DFT results

1. ferroelectric orthorhombic HfO2, Zr–Y defect pair (Zr_Hf–Y_Hf), charge +1, spin 1, about C1 symmetry, nucleus: O with 2 Hf at 2.10 to 2.14 Å, 1 O at 2.31 Å and 1 Y at 2.37 Å, 4.39 Å from the atom with the most spin: HSE06 (remark: the electron may be partly the host's own) ¹⁷O A-tensor eigenvalue of smallest magnitude 18.6 MHz, intermediate-magnitude principal value of the ¹⁷O hyperfine tensor 19.4 MHz, largest-magnitude principal value of the ¹⁷O hyperfine tensor -119 MHz, core correction A1c to the ¹⁷O Fermi-contact hyperfine coupling 39.4 MHz
2. α-Al2O3 (space group R-3c), Y on Al's site next to interstitial O, charge +2, spin 1, about C1 symmetry, nucleus: O with 4 Al at 1.87 to 1.99 Å, 2.48 Å from the atom with the most spin: HSE06 ¹⁷O A-tensor eigenvalue of smallest magnitude 0.90 MHz, intermediate-magnitude principal value of the ¹⁷O hyperfine tensor 0.98 MHz, largest-magnitude principal value of the ¹⁷O hyperfine tensor -15.9 MHz, core correction A1c to the ¹⁷O Fermi-contact hyperfine coupling 4.58 MHz
3. monoclinic ZrO2 (space group P21/c), Mn on Zr's site, charge 0, spin 3/2, about C1 symmetry, nucleus: O with 1 Mn at 1.84 Å and 2 Zr at 2.10 to 2.18 Å, 1.84 Å from the atom with the most spin: HSE06 ¹⁷O A-tensor eigenvalue of smallest magnitude -2.93 MHz, intermediate-magnitude principal value of the ¹⁷O hyperfine tensor -4.82 MHz, largest-magnitude principal value of the ¹⁷O hyperfine tensor 10.8 MHz, core correction A1c to the ¹⁷O Fermi-contact hyperfine coupling 0.03 MHz
4. β-Ga2O3, Zn–N defect pair (Zn_Ga–N_O), charge +3, spin 1/2, on the Ga site with 4 O at a mean 1.84 Å and the O site with 3 Ga at a mean 1.91 Å, about Cs symmetry, nucleus: O with 3 Ga at 1.78 to 1.99 Å, 4.22 Å from the atom with the most spin, mean of 2 alike: HSE06 ¹⁷O A-tensor eigenvalue of smallest magnitude -1.32 MHz, intermediate-magnitude principal value of the ¹⁷O hyperfine tensor -1.33 MHz, largest-magnitude principal value of the ¹⁷O hyperfine tensor -4.40 MHz, core correction A1c to the ¹⁷O Fermi-contact hyperfine coupling 0.72 MHz